Simulation summary

RPBE predicts that tetragonal TaZrC2 (P4/mmm, No. 123) (remark: doubtful: it includes the strain energy of another functional's geometry) has an enthalpy of mixing ΔH_mix from the Fm-3m end members TaC and ZrC of -0.405 meV per atom.
DFT-LDA predicts that cubic TaZr3C4 (Pm-3m, No. 221) (remark: doubtful: it includes the strain energy of another functional's geometry) has an enthalpy of mixing ΔH_mix from the Fm-3m end members TaC and ZrC of -14.39 meV per atom.
DFT-LDA predicts that cubic Ta3ZrC4 (Pm-3m, No. 221) (remark: doubtful: it includes the strain energy of another functional's geometry) has an enthalpy of mixing ΔH_mix from the Fm-3m end members TaC and ZrC of -6.401 meV per atom.